We ran GGA-PBEsol on HfTiAg intermetallic (I4mm, no. 107) and found that its calculated density is 10.16 g cm⁻³, its average nearest-neighbor distance is 2.847 Å, its unit-cell parameter a is 3.070 Å, its unit-cell edge length c is 11.59 Å and its avg. NN distance at the Ti site (12 neighbors) is 2.929 Å.
We ran r²SCAN on Ta7Pt intermetallic (I4/mmm, no. 139) and found that its calculated density is 17.28 g cm⁻³, its average nearest-neighbor distance is 2.812 Å, its unit-cell parameter a is 4.616 Å, its unit-cell edge length c is 13.18 Å and its mean first-shell distance at the Ta site is 2.988 Å.
When La2PtNi3 intermetallic (R-3m, no. 166) is calculated with r²SCAN, the calculated density is 10.38 g cm⁻³, the average nearest-neighbor distance is 2.780 Å, the unit-cell parameter a is 5.249 Å, the unit-cell edge length c is 13.06 Å and the avg. NN distance at the La site (16 neighbors) is 3.128 Å.
When Hf3Pb intermetallic (Cmcm, no. 63) is calculated with r²SCAN, the calculated density is 14.04 g cm⁻³, the average nearest-neighbor distance is 3.044 Å, the unit-cell parameter a is 6.170 Å, the unit-cell edge length b is 11.11 Å, the unit-cell edge length c is 5.127 Å and the avg. NN distance at the Pb site (12 neighbors) is 3.152 Å.
We ran r²SCAN on Os3Ge (P63/mmc) and found that its calculated density is 18.81 g cm⁻³, its average nearest-neighbor distance is 2.645 Å, its unit-cell parameter a is 5.555 Å, its unit-cell edge length c is 4.250 Å and its avg. NN distance at the Os site (12 neighbors) is 2.723 Å.
We ran r²SCAN on the titanium gallium carbide Ti6Ga2C (Fm-3m, no. 225) and found that its calculated density is 5.319 g cm⁻³, its average nearest-neighbor distance is 2.264 Å, its unit-cell parameter a is 8.182 Å and its avg. NN distance at the Ga site (12 neighbors) is 2.893 Å.
We ran GGA-PBEsol on Ta4ReWMnV (Pmm2) and found that its calculated density is 16.11 g cm⁻³, its average nearest-neighbor distance is 2.676 Å, its unit-cell parameter a is 3.138 Å, its unit-cell edge length b is 13.34 Å, its unit-cell edge length c is 8.861 Å and its avg. NN distance at the V site (8 neighbors) is 2.725 Å.
We ran r²SCAN on Au5Al3 intermetallic (Cmmm, no. 65) and found that its calculated density is 13.47 g cm⁻³, its average nearest-neighbor distance is 2.720 Å, its unit-cell parameter a is 6.829 Å, its unit-cell edge length b is 8.766 Å, its unit-cell edge length c is 4.391 Å and its mean first-shell distance at the Au site is 2.896 Å.